DFT results

SiO2 on Si0.75Ge0.25(001) coherently strained to Si, Si dangling bond (backed by two Si and one Ge, a centre of the Pb family) near the interface, 0.9 Å into the Si0.75Ge0.25 from interface 1, total charge 0, reaction: Si-F + H2O → Si-OH + HF by RPBE + transition-state theory with a kT/h prefactor (remark: one path at one site in one model; the reactants have a lower arrangement; not checked against measurements) -> log10 of the ZPE-corrected forward rate constant in s⁻¹ at 125 °C 4.5, log10 of the ZPE-corrected forward rate constant in s⁻¹ at 400 °C 8.2
SiO2 on Si0.5Ge0.5(001) coherently strained to Si, Si dangling bond (backed by two Si and one Ge, a centre of the Pb family) near the interface, 0.9 Å into the Si0.5Ge0.5 from interface 1, total charge 0, reaction: Si-Cl + H2O → Si-OH + HCl by RPBE + transition-state theory with a kT/h prefactor (remark: one path at one site in one model; not checked against measurements) -> log10 of the ZPE-corrected forward rate constant in s⁻¹ at 125 °C 5.5, log10 of the ZPE-corrected forward rate constant in s⁻¹ at 400 °C 8.7, zero-point-corrected log10 of the reverse reaction rate in s⁻¹ at 125 °C 10.2, zero-point-corrected log10 of the reverse reaction rate in s⁻¹ at 400 °C 11.6